Simulation summary

Ge5SSeTe3 (Cm, No. 8), biaxially strained by -2% in the (001) plane by HSE06 => distance from Te to its farthest first-shell neighbor 3.210 Å, strain along the (001) plane normal 1.709 %
Ga3In2SbAs4 (R3m, No. 160) by revTPSS (remark: doubtful: it includes the strain energy of another functional's geometry) => formation energy from the elements -0.2 eV/atom
Zn5Au (P-62m, No. 189), under an applied pressure of 7.5 GPa by TM => N(E) within ~0.2 eV of EF 0.151 states/eV per atom
TaRh2Ru (P4/mmm) by r²SCAN => mean atomic volume 14 Å3/atom